DFT results

r2SCAN run on Ti₃Fe₈In in R3m finished: In 5p orbital occupancy per atom = 2.8, occupied In 5p band centre relative to EF = -3.58 eV
r2SCAN run on V₆Ge₂P in P6̄2m finished: first-neighbor distance r(V–P) = 2.33 Å, first-neighbor distance r(V–Ge) = 2.54 Å
r2SCAN run on Pd2CuAu4 in C2/m finished: single-crystal elastic constant C11 = 213 GPa, single-crystal elastic constant C12 = 155 GPa, single-crystal elastic constant C13 = 126 GPa, single-crystal elastic constant C22 = 193 GPa, single-crystal elastic constant C23 = 146 GPa, single-crystal elastic constant C33 = 216 GPa
r²SCAN+rVV10 run on C₄H₈Cl₃MoO₂ in P1̄ finished: energy above hull (E_hull) = 103 meV per atom, cohesive energy of the solid = 4.23 eV per atom, D_calc = 2.28 g cm⁻³